We ran PET-OMat-S (machine-learned potential) on Sr$_{2}$PdGa$_{3}$ (P-6m2, No. 187) and found that its shear modulus (VRH average) is 19.19 GPa, its aggregate Young's modulus Y (VRH) is 49.53 GPa, its stiffness matrix element C11 is 87.03 GPa, its stiffness matrix element C12 is 41.68 GPa, its stiffness matrix element C13 is 29.36 GPa and its stiffness matrix element C33 is 33.94 GPa.
We ran MACE-MPA-0 (machine-learned potential) on ordered Hg$_{0.25}$Mg$_{0.75}$O (P-4m2, No. 115) and found that its shear modulus (VRH average) is 34.81 GPa, its aggregate Young's modulus Y (VRH) is 93.61 GPa, its stiffness matrix element C11 is 163.2 GPa, its stiffness matrix element C12 is 46.43 GPa, its stiffness matrix element C13 is 90.28 GPa and its stiffness matrix element C33 is 123.7 GPa.
We ran PET-OMat-S+D3(BJ) (machine-learned potential) on CsKBr2 (Fm-3m) and found that its shear modulus (VRH average) is 6.35 GPa, its aggregate Young's modulus Y (VRH) is 16.86 GPa, its stiffness matrix element C11 is 34.19 GPa, its stiffness matrix element C12 is 7.36 GPa, its stiffness matrix element C44 is 3.65 GPa and its isotropic Poisson ratio (VRH) is 0.328.
We ran PBEsol on ordered Cs$_{0.5}$Rb$_{0.5}$CuBr$_{0.5}$Cl$_{1.5}$ (Cm, No. 8) and found that its shear modulus (VRH average) is 9.58 GPa, its aggregate Young's modulus Y (VRH) is 25.43 GPa, its isotropic Poisson ratio (VRH) is 0.327, its v$_{L}$ (polycrystal) is 3.036 km s⁻¹ and its polycrystalline transverse sound velocity is 1.538 km s⁻¹.
We ran PET-OMat-S (machine-learned potential) on NbIrGa (P-62m, No. 189) and found that its shear modulus (VRH average) is 87.65 GPa, its aggregate Young's modulus Y (VRH) is 229.1 GPa, its stiffness matrix element C11 is 326.1 GPa, its stiffness matrix element C12 is 164.0 GPa, its stiffness matrix element C13 is 113.6 GPa and its stiffness matrix element C33 is 346.6 GPa.
We ran LDA on TaRhGe (F-43m) and found that its shear modulus (VRH average) is 78.40 GPa, its aggregate Young's modulus Y (VRH) is 209.3 GPa, its stiffness matrix element C11 is 284.3 GPa, its stiffness matrix element C12 is 174.8 GPa and its stiffness matrix element C44 is 99.72 GPa.
When YSc$_{2}$Al$_{3}$N$_{6}$ (P3m1, No. 156) is calculated with PET-OMAD-S (machine-learned potential), the shear modulus (VRH average) is 149.0 GPa, the aggregate Young's modulus Y (VRH) is 363.0 GPa, the stiffness matrix element C11 is 429.3 GPa, the stiffness matrix element C12 is 135.4 GPa, the stiffness matrix element C13 is 75.96 GPa and the stiffness matrix element C33 is 496.9 GPa.
When Ba$_{2}$TaNbO$_{7}$ (Cm, No. 8) is calculated with MACE-MPA-0+D3(BJ) (machine-learned potential), the shear modulus (VRH average) is 18.09 GPa, the aggregate Young's modulus Y (VRH) is 48.57 GPa, the highest Γ-point phonon frequency of the simulation cell is 866.8 1/cm, the isotropic Poisson ratio (VRH) is 0.343, the v$_{L}$ (polycrystal) is 3.958 km s⁻¹ and the polycrystalline transverse sound velocity is 1.937 km s⁻¹.